DFT results

ωB97M-V (PySCF, def2-TZVPD, basis: def2-QZVPPD) gives the reaction in which BF inserts into the bond between H3Si and NH2 an insertion barrier of 26.10 kJ/mol.

CCSD(T) at the basis limit gives the reaction in which BCl inserts into the bond between H3Si and SiH3 an insertion barrier of 63.53 kJ/mol, a reaction energy of -210.72 kJ/mol and a singlet-triplet gap of the attacker of 247.59 kJ/mol.